Calculated properties

r2SCAN-D4/SMD//B3LYP-D4 run on the aqueous cleavage of the Si-Si bond of SiH2F-SiH3 (a cluster model of silicon) by water (helped by H3PO4), 3 further explicit waters, etchant at 1 mol/L, associative path (remark: this method missed its lab check; the change with temperature is unreliable; the vibrations don't confirm a saddle) finished: log10 of the Eyring rate per bond in s⁻¹ (80 °C, 1 mol/L of etchant) = -3.0, log10 of the Eyring rate per bond in s⁻¹ (160 °C, 1 mol/L of etchant) = -1.8
PBE0-D3(BJ)/SMD//B3LYP-D4 run on Sc-O bond-breaking step in the wet etch of Sc(OH)2(H2O)-OSi(OH)3 (cluster model of Sc silicate) by aqueous H2O2 (O-O bond retained), 3 added explicit waters, c(etchant) = 1 mol/L, via initial addition of the new group to the metal (remark: this method missed its lab check; the change with temperature is unreliable; the metal has fewer neighbors than in many solids, so may react far more easily than its film; the metal may hold too few waters; ωB97M-V's barriers on metals are below measured ones; forms with a further bridge, which can be much lower, were left out) finished: log10 of the Eyring rate per bond in s⁻¹ (80 °C, 1 mol/L of etchant) = 6.3
r2SCAN-D4/SMD//B3LYP-D4 run on HF-mediated splitting of the Zr–O bond in the Zr(OSiH3)2(OH)-OSiH3 cluster model of zirconium silicate in aqueous media, 3 added explicit waters, c(etchant) = 1 mol/L, via initial addition of the new group to the metal (remark: this method missed its lab check; the change with temperature is unreliable; the metal has fewer neighbors than in many solids, so may react far more easily than its film; the metal may hold too few waters; ωB97M-V's barriers on metals are below measured ones; forms with a further bridge, which can be much lower, were left out) finished: log10 of the Eyring rate per bond in s⁻¹ (80 °C, 1 mol/L of etchant) = 5.1
ωB97M-V/C-PCM//B3LYP-D4 run on reaction in water of the HF2⁻ anion with the silicon nitride model compound Si(NH2)2(OH)-NHSiH3 to break the Si–N bond, 4 extra explicit H2O, [etchant] = 1 M, associative pathway (remark: this method missed its lab check; the change with temperature is unreliable; probably overstates the barrier, as another protonated group would leave first; ωB97M-V's Si-N barriers are far below those from measured etch rates) finished: log10 of the Eyring rate per bond in s⁻¹ (80 °C, 1 mol/L of etchant) = 1.9
LC-ωPBE-D3(BJ)/SMD//B3LYP-D4 run on Ge-H bond cleavage in Ge(GeH3)(SiH3)2-H (SiGe cluster model) by aqueous HF, adduct-free direct pathway, 1 M etchant, 3 added explicit waters (remark: this method missed its lab check; the change with temperature is unreliable; ωB97M-V's barriers for Ge and SiGe are far above those from measured etch rates) finished: log10 of the Eyring rate per bond in s⁻¹ (80 °C, 1 mol/L of etchant) = -10.9
LC-ωPBE-D3(BJ)/SMD//B3LYP-D4 run on Si-O bond breaking by H2O, with assistance from H2SO4, in the water-solvated Si(OSiH3)3-OH cluster model of SiO2, associative reaction path, 1 M etchant as a preformed complex, 3 added explicit waters (remark: this method missed its lab check; the change with temperature is unreliable) finished: log10 of the Eyring rate per bond in s⁻¹ (80 °C, 1 mol/L of preassociated etchant) = 0.5, log10 of the Eyring rate per bond in s⁻¹ (160 °C, 1 mol/L of preassociated etchant) = 1.0
LC-ωPBE-D3(BJ)/SMD//B3LYP-D4 run on the aqueous cleavage of the Ti-O bond of TiF3-OTi(OH)3 (a cluster model of TiO2) by F⁻, 3 further explicit waters, etchant at 1 mol/L, a path on which the metal first binds the new group (remark: this method missed its lab check; the change with temperature is unreliable; the metal has fewer neighbors than in many solids, so may react far more easily than its film; the metal may hold too few waters; ωB97M-V's barriers on metals are below measured ones; forms with a further bridge, which can be much lower, were left out) finished: log10 of the Eyring rate per bond in s⁻¹ (80 °C, 1 mol/L of etchant) = 5.5
DLPNO-CCSD(T)/CBS//B3LYP-D4 plus ωB97M-V/SMD solvation run on cleavage of the Si–Si bond in the Si cluster model SiH(SiH3)2-SiH3 by aqueous OH⁻, +1 explicit H2O, [etchant] = 1 M, associative route (remark: this method missed its lab check; the change with temperature is unreliable; with so few waters the barrier may be far off) finished: log10 of the Eyring rate per bond in s⁻¹ (80 °C, 1 mol/L of etchant) = 5.7
ωB97M-V/C-PCM//B3LYP-D4 run on aqueous cleavage of the Si-Si bond of SiH(OH)-Si on an edge of a ten-atom cage cut from silicon and capped with H, as on a (100) face (a cluster model of silicon) by acid hydrolysis with H3O⁺, adduct-free direct pathway, 1 M etchant, 3 added explicit waters (remark: this method missed its lab check; the change with temperature is unreliable; probably too high, as the hydronium must stay beside the bond) finished: log10 of the Eyring rate per bond in s⁻¹ (80 °C, 1 mol/L of etchant) = -12.1, log10 of the Eyring rate per bond in s⁻¹ (160 °C, 1 mol/L of etchant) = -9.6
PBE0-D3(BJ)/SMD//B3LYP-D4 run on the aqueous cleavage of the Si-H bond of SiH2(SiH3)-H (a cluster model of silicon) by acid hydrolysis with H3O⁺, 3 further explicit waters, etchant at 1 mol/L, direct path with no adduct (remark: this method missed its lab check; the change with temperature is unreliable; probably too high, as the hydronium must stay beside the bond) finished: log10 of the Eyring rate per bond in s⁻¹ (80 °C, 1 mol/L of etchant) = -7.4, log10 of the Eyring rate per bond in s⁻¹ (160 °C, 1 mol/L of etchant) = -5.3
PBE0-D3(BJ)/SMD//B3LYP-D4 run on the aqueous cleavage of the Si-O bond of Si(C6H5)(OH)2-OSiH3 (a cluster model of a low-k film or a silane's monolayer) by HF with H3O⁺, 3 further explicit waters, etchant at 1 mol/L, its parts already together, associative path (remark: this method missed its lab check; the change with temperature is unreliable) finished: log10 of the Eyring rate per bond in s⁻¹ (80 °C, 1 mol/L of preassociated etchant) = 2.9
LC-ωPBE-D3(BJ)/SMD//B3LYP-D4 run on Ge-Si bond breaking by H2O, with assistance from NH3, in the water-solvated GeH(OH)2-SiH3 cluster model of SiGe, 3 extra explicit H2O, [etchant] = 1 M, associative pathway (remark: this method missed its lab check; the change with temperature is unreliable; ωB97M-V's barriers for Ge and SiGe are far above those from measured etch rates) finished: log10 of the Eyring rate per bond in s⁻¹ (80 °C, 1 mol/L of etchant) = -8.3